Computed values

| crystal | theory | calculated direct band gap [eV] |
|---|---|---|
| Sr2LuNbO6 double perovskite | hybrid DFT (HSE06) | 4.88 |